Calculated properties

- CuAgBr2 in P-4m2, #115: vdW-DF-cx (remark: doubtful: the cell and its end members may not have kept one structure) ΔH_mix relative to AgBr (F-43m) and CuBr (F-43m) 2.826 meV per atom